Calculated properties

We ran optPBE-vdW on a (110) slab of HfAu2Zn (about 9 Å thick, with Zr for the outermost Hf) and found that its theoretical electronic band gap is 0.00 eV. When a 2D form of VOCl (vanadium(III) oxychloride) (#59) (1 layer) is calculated with r2SCAN+D3(BJ), the highest spin moment of any atom is 1.876 Bohr magnetons. When Ca2YO3 (C2/m) is calculated with MACE-MPA-0 (machine-learned potential), the V/N is 14.6 Å³/atom. When a (11-20)-oriented surface of Nb4B2SnGe (#187) (8.2 Å film) is calculated with r²SCAN, the DOS within ~0.2 eV of EF is 0.436 states/eV per atom. When Zn3Al3Ga2 (R-3m) is calculated with DFT-LDA, the DOS within ~0.4 eV of EF is 0.310 states/eV per atom. When S_Se (site 3 of 3) in Ti5Se8 (#12) (1 in 16) is calculated with r2SCAN+SOC, the DOS within ~0.4 eV of EF is 0.648 states/eV per atom. When neutral Pd_Ta in Ta3Pd (#223) (32-atom cell, Pd-rich) is calculated with MACE-MPA-0 (machine-learned potential), the ΔEf is -0.39 eV. We ran r²SCAN on Y_Sc in Sc2Fe3Al (#194) (1 in 12) and found that its DOS within ~0.4 eV of EF is 0.860 states/eV per atom, its spin polarization near EF is -38.67 %, its net spin magnetization integrated over the cell is 29.19 Bohr magnetons and its highest spin moment of any atom is 2.413 Bohr magnetons. We ran SCAN+rVV10 on the (10-10) surface of MgScGa (P63/mmc) (4.1 Å film) and found that its vacuum work function is 3.49 eV. When MgPb3SnS5 (R3m) is calculated with TASK, the electron band mass is 0.30 m_e. We ran r²SCAN on neutral Hf_Fe in Hf2MoFe3 (#166) (24-atom cell) (remark: not the ground state) and found that its DOS within ~0.4 eV of EF is 0.705 states/eV per atom, its spin polarization near EF is 20.33 %, its net spin magnetization integrated over the cell is 18.84 Bohr magnetons and its highest spin moment of any atom is 2.447 Bohr magnetons. When In3Ga3STe5 (#8) is calculated with PET-OMat-S+D3(BJ) (machine-learned potential), the heat of formation is -0.34 eV/atom. We ran mBEEF on LiLa2TaO6 (R-3) and found that its hole effective mass (harmonic mean over directions) is 1.430 m_e. When Lu_Y in y-yttrium disilicate (1 in 8) is calculated with vdW-DF2 (remark: doubtful: it includes the strain energy of another functional's geometry), the substitution energy E_sub is 0.49 eV. We ran r2SCAN+SOC on a (110)-oriented surface of Ta8Ag (#139) (13.6 Å film) and found that its DOS within ~0.2 eV of EF is 1.069 states/eV per atom. When Nb substituting for Ti in L12 TiIr3 (Pm-3m) (1 in 8) is calculated with MACE-MPA-0 (machine-learned potential), the substitution energy E_sub is 0.56 eV. We ran r²SCAN on MnFe2Pt4Ni4 (#71) and found that its density is 13.67 g/cm^3, its average nearest-neighbor distance is 2.551 Å, its unit-cell parameter a is 2.723 Å, its b lattice parameter is 3.522 Å, its lattice parameter c is 29.94 Å and its mean separation ⟨d⟩ between iron and its 12 closest neighbors is 2.624 Å. We ran MACE-MPA-0 (machine-learned potential) on neutral V_Al in TiRu4NiAl2 (#166) (32-atom cell, from the pure elements) and found that its ΔEf is 4.05 eV. We ran BEEF-vdW on neutral V_Sr (16-fold site) in Sr2Pd5P2 (#123) (36-atom cell) and found that its DOS within ~0.4 eV of EF is 0.430 states/eV per atom. When Sn_Al in normal spinel nickel aluminate (1 in 16) is calculated with r²SCAN, the spin polarization near EF is -100 % and the net spin magnetization integrated over the cell is 15 Bohr magnetons. We ran PET-OMat-S (machine-learned potential) on a (110)-oriented surface of CrRuIrGa (#216) (6.3 Å film) (remark: not the ground state) and found that its surface energy is 2.15 J m-2. We ran HSE on Mn_Co (next to 4 B, 2 Co and 9 Ni) in FeCo4Ni3B4 (#38) (1 in 12) and found that its DOS within ~0.4 eV of EF is 0.216 states/eV per atom, its spin polarization near EF is -13.64 %, its net spin magnetization integrated over the cell is 30.51 Bohr magnetons and its highest spin moment of any atom is 3.593 Bohr magnetons. We ran r²SCAN on neutral V_As in UAsS (#139) (30-atom cell, from the pure elements) (remark: doubtful) and found that its ΔEf is 1.10 eV. We ran GGA-PBEsol on Br_Te in Ti5Te4 (#87) (1 in 12) and found that its DOS within ~0.4 eV of EF is 0.794 states/eV per atom. We ran r2SCAN+D3(BJ)-ATM on Cd_Lu in YLu2TaO7 (#63) (1 in 8) and found that its net spin magnetization integrated over the cell is 0.997 Bohr magnetons and its highest spin moment of any atom is 0.510 Bohr magnetons. We ran PBEsol+DMFT on a (11-20) slab of LaCrAs2 (about 8 Å thick (on the ordered crystal's own axes)) and found that its largest long-lived d-shell local moment in the paramagnetic state is 3.648 Bohr magnetons and its largest equal-time local magnetic moment of any d shell is 3.844 Bohr magnetons. We ran DFT-LDA on Te substituting for Se (site 1 of 4) in In7GaSe4S4 (P1) (1 in 8) and found that its theoretical widest band gap in the vicinity of the Fermi level is 0.432 eV and its theoretical gap between the highest occupied and lowest unoccupied levels is 0.432 eV. We ran r²SCAN on TiSe (titanium monoselenide) (#62) and found that its heat of formation is -1.27 eV/atom. As measured, TiSe (phase not stated) has a formation enthalpy of -222 kJ/mol (298.15 K, provisional value, uncertainty 42 kJ/mol, phase homogeneity range uncertain, calorimetry). We ran r2SCAN+SOC on neutral V_Mg in MgRh3B (#38) (30-atom cell) and found that its DOS within ~0.4 eV of EF is 0.674 states/eV per atom. We ran r²SCAN on a (0001)-oriented surface of Cu3Al (#194) (8.4 Å film) and found that its average nearest-neighbor distance is 2.558 Å, its distance between the top and bottom atomic planes of the slab is 6.461 Å and its shortest interatomic distance d_min is 2.554 Å. When PtPd6Au2 (#12) is calculated with BEEF-vdW, the DOS within ~0.2 eV of EF is 1.552 states/eV per atom. We ran HSE on a (100)-oriented surface of VNi (#129) (8.8 Å film) and found that its DOS within ~0.2 eV of EF is 0.681 states/eV per atom.